CrN$_3$U$_2$ (Immm) by PBEsol → density of states within about 0.4 eV of the Fermi level 1.288 states/eV per atom, spin polarisation near the Fermi level 26.91 %, largest spin moment on one atom 0.755 μB
Bi$_3$Mg$_4$ (I$\bar{4}$3d) by HSE06 → density of states within about 0.4 eV of the Fermi level 0.460 states/eV per atom
MAX-phase CGaTi$_2$, molybdenum-on-titanium substitution, site fraction 1/16 by PBEsol → density of states within about 0.4 eV of the Fermi level 0.379 states/eV per atom
N$_7$V$_3$Zr$_4$ (R3m), scandium-on-zirconium substitution (site 2 of 4), dopant: Sc, 25% by r²SCAN → density of states within about 0.4 eV of the Fermi level 0.491 states/eV per atom
Al$_3$FeRh$_2$ (P4/mmm) by PBEsol+SOC → density of states within about 0.4 eV of the Fermi level 0.554 states/eV per atom
Cu$_4$Sc$_3$Sn$_2$ (P31m), neutral missing copper atom (6-fold site), 27-atom host supercell by OFR2 → density of states within about 0.4 eV of the Fermi level 0.608 states/eV per atom
La$_2$PPt$_8$ (Cm) by HSE12 → density of states within about 0.4 eV of the Fermi level 0.326 states/eV per atom
Ge$_5$La (Immm), aluminum-on-germanium substitution (10-fold site), site fraction 1/20 by r²SCAN → density of states within about 0.4 eV of the Fermi level 0.392 states/eV per atom
Au$_9$Ca$_2$Sn (C2/m), cadmium-on-gold substitution (6-fold site), site fraction 1/27 by HSEsol (remark: doubtful: the cells may differ in a second way, such as a distortion that only some of them made, so their differences needn't come from the stated change) → density of states within about 0.4 eV of the Fermi level 0.298 states/eV per atom
Al$_3$MoTi$_2$ (Pm) by LAK → density of states within about 0.4 eV of the Fermi level 0.658 states/eV per atom
Pt4Pd3Al (C2/m), Tl substituting for Al, 1 in 4 by PBEsol → density of states within about 0.4 eV of the Fermi level 0.994 states/eV per atom
C$_6$CrNb$_2$Ta$_3$ (P3m1), nickel-on-chromium substitution, site fraction 1/4 by AM05 → density of states within about 0.4 eV of the Fermi level 0.420 states/eV per atom, spin polarisation near the Fermi level 0.24 %, largest spin moment on one atom 1.875 μB
Mg2Ga (R32) by mTASK (remark: doubtful) → density of states within about 0.4 eV of the Fermi level 0.290 states/eV per atom
CoSnTi (Pnma), zinc-on-tin substitution, site fraction 1/8 by PBEsol (remark: doubtful: the average over energy may be far from the value at the Fermi level itself, and can even change the other way) → density of states within about 0.4 eV of the Fermi level 0.588 states/eV per atom
La2BiO2 (I4/mmm), Sn substituting for Bi, 1 in 5 by r²SCAN → density of states within about 0.4 eV of the Fermi level 0.195 states/eV per atom
GeSbV$_6$ (Pm$\bar{3}$) by LDA → density of states within about 0.4 eV of the Fermi level 1.203 states/eV per atom